Simulation summary

KNdSiS4 (space group P21) / r2SCAN+rVV10 / m_e*: 1.30 mₑ